DFT results

Crystal	Symmetry	Case	observed	Theory	Result
NiV2Br6	Pnnm	-	-	r2SCAN+rVV10	magnetization M 0.44 μB per atom
Sr$_{2}$GeWO$_{6}$	R3, no. 146	-	-	r2SCAN+rVV10	magnetization M 0.00 μB per atom
BeNbSi	P4/nmm, no. 129	-	-	PBE	bulk modulus B 164 GPa
barium tungsten oxide	I$\bar{4}$2m, no. 121	-	-	HSE06	mean atomic volume 19.0 A^3/atom
HfAg$_{2}$Tl$_{2}$Se$_{4}$	C222, no. 21	-	-	HSE06	computed lowest direct bandgap 2.69 eV
lithium fluorosilicate	P2$_{1}$2$_{1}$2, no. 18	-	-	HSE06	magnetization M 0.00 μB per atom
PtNaKH$_{4}$	Pmmm, no. 47	-	-	r2SCANh	magnetization M 0.00 μB per atom
RhCa$_{6}$	P$\bar{3}$1m, no. 162	-	-	r2SCAN+rVV10	formation enthalpy -0.16 eV per atom
As2NaSbZn4	R-3m	-	-	r²SCAN	mass per unit volume 5.33 g cm⁻³; energy relative to competing phases 6 meV per atom; atomisation energy per atom 2.20 eV per atom; density of states at the Fermi energy 0.071 per eV per atom
FeNa$_{3}$P$_{2}$	Ibam, no. 72	-	-	r²SCAN	mean atomic volume 21.2 A^3/atom
Rb2MgNiBr6	P-3m1	-	-	r2SCAN+rVV10	mean atomic volume 28.7 A^3/atom
AlRaGeH	Pmn2$_{1}$, no. 31	-	-	r2SCANh	computed lowest direct bandgap 1.54 eV; mass per unit volume 5.94 g cm⁻³
SnPdTi	P6$_{3}$/mmc, no. 194	-	-	r²SCAN	max. atomic moment 0.97 μ_B; saturation magnetisation μ_0M_s 0.00 T; magnitude of the spin polarisation of the Fermi-level density of states 0.0 %; energetic preference for ferromagnetism over the lowest-lying alternative ordering -18 meV per magnetic atom
lithium metaphosphate	C222$_{1}$, no. 20	-	LiPO3 (monoclinic, P2/c): density = 2.461 g/cm³	r2SCAN0	computed lowest direct bandgap 9.19 eV; mass per unit volume 2.43 g cm⁻³; energy relative to competing phases 35 meV per atom
W$_{3}$VS$_{6}$Cl$_{2}$	P3m1, no. 156	-	-	r2SCAN+rVV10	mean atomic volume 18.6 A^3/atom
Pd3B	Pnma	(001) surface	-	r²SCAN	workfunction 4.89 eV